Computed values

At the HSE06 hybrid DFT level, Na3NbSe4 (space group Fdd2) shows a calculated E<sub>g</sub> of 2.5 eV.
At the r²SCAN+rVV10 level, trigonal Pt<sub>4</sub>IrLi<sub>3</sub> (space group P3m1) shows a bulk modulus B of 161 GPa.
At the r2SCAN meta-GGA level, the (001) surface of Hg3Zn7Si10As20 (space group C2) shows a specific surface energy of 0.9 J/m^2.
According to r²SCAN+U, cubic Bi<sub>3</sub>YO<sub>6</sub> (space group Ia-3) has an average volume per atom of 17 Å³/atom.
At the r²SCAN0 level, Y4AlO6(AsO4) (space group Cc) shows a ΔE<sub>f</sub> of -3.3 eV per atom.
At the HSE06 hybrid DFT level, monoclinic Hf<sub>9</sub>Mg<sub>6</sub>N<sub>16</sub> (space group C2/m) shows a ΔE<sub>f</sub> of -1.6 eV per atom.
At the RPBE level, rhombohedral Cu<sub>11</sub>IrNi<sub>14</sub>Co<sub>18</sub> (0001) (space group R3m) shows a C adsorption energy (RPBE) of 4.18 eV.
According to the study of a defect (r²SCAN, against HSE06's band edges, with one trapped carrier's self-interaction removed), K on Ba's site in Ba2TiSnO6 (space group Fm-3m) has a mid-gap defect formation energy in the most favourable chemical-potential limit of -0.13 eV.
At the r2SCAN meta-GGA level, trigonal Zr<sub>2</sub>AcN<sub>3</sub> (space group P-3m1) shows a ΔE<sub>f</sub> of -1.7 eV per atom.
According to DFT-LDA, Sc2Os (space group I4/mmm) (compare: mixture) has a V<sub>0</sub> (LDA) of 18.99 Å³/atom and a LDA-calculated formation enthalpy ΔH<sub>f</sub> at 0 K of -0.395 eV per atom.
At the the study of doping limits (r²SCAN+rVV10, against HSE06's band edges) level, rhombohedral platinum(IV) sulfide (space group R-3m) shows a VBM-referenced Fermi energy at the hole-doping limit of -0.67 eV and an n-type dopability limit below the conduction-band minimum (CBM) of -0.68 eV.
According to r2SCAN meta-GGA, monoclinic RuLaGe (100) (space group P2<sub>1</sub>/c) has an electron work function of 2.6 eV.